compound; case; functional; remark; result
reaction Al(C2H5)2(Cp)* → Al(C2H5)(Cp)* + C2H5* on Al-terminated NiAl(100); -; r2SCAN+rVV10//rev-vdW-DF2; "the same calculation in rev-vdW-DF2 missed its lab check; an adsorbate's ring lies on the surface, and has nearly left its metal"; intrinsic activation energy of the surface step, from the adsorbed reactant 0.44 eV
(CH3)2NNH2(ads) → CH3N(CH2)NH2(ads) + H(ads) on Ru(0001) with 1.3 nm⁻² of preadsorbed hexafluoroacetylacetonate; 1.59 nm² cell, hfac: hexafluoroacetylacetonate; RPBE//rev-vdW-DF2; -; intrinsic activation energy of the surface step, from the adsorbed reactant 0.69 eV
reaction Rh(MeCp)(chd)* → Rh(cyclo[C(CH2)CHCHCHCH])(chd)* + H* on Rh(111) precovered with 10.2 H per nm²; 1.57 nm² cell, chd: 1,3-cyclohexadiene; r2SCAN+rVV10//rev-vdW-DF2; "the same calculation in rev-vdW-DF2 missed its lab check on clean surfaces' barriers; the slab's lower magnetic state isn't used"; "intrinsic activation energy of the surface step, from the adsorbed reactant 0.35 eV; ETS(covered) − ETS(clean), both relative to the gas phase 0.17 eV"
bond-breaking step MoO2I2* → MoOI2* + O* on aluminum-precovered molybdenum (321), 5.4 Al nm⁻²; 1.11 nm² cell; rev-vdW-DF2; "this method missed its lab check on clean surfaces' barriers; it may split as it lands"; intrinsic activation energy of the surface step, from the adsorbed reactant 0.33 eV